Computed values

W12FeAl (Cmmm, No. 65) by r2SCAN -> magnetic moment 0.00 μB/atom
FeO2 (iron dioxide) (P42/mnm, No. 136) by r2SCAN -> magnetic moment 0.00 μB/atom